First-principles data

Ti-Ru-Zn compound Ti3RuZn4 in P4/mmm by HSEsol -> theoretical energy gap 0.0 eV
AgBiOSe in P4/nmm by r2SCAN -> ΔE_f -0.7 eV per atom
CdGa2Se4 in P-42m, on the lattice of MgGa2Se4 by PBEsol -> lowest Γ-point phonon frequency excluding acoustic modes (imaginary reported as negative) 56.91 cm⁻¹
Ba2SbCl in R-3m by PBEsol -> elastic stiffness c13 17.31 GPa, elastic stiffness c33 21.52 GPa, elastic stiffness c44 18.11 GPa, ν_H 0.259, longitudinal sound speed in the polycrystalline material 2.914 km/s, S-wave velocity of the polycrystalline material 1.663 km/s